Simulation summary

## ScNiB2 (Pnma), plane: (1 0 1), along: 0 1 0
r²SCAN results
τ_ideal: 16.6 GPa
γ at τ_max: 18 %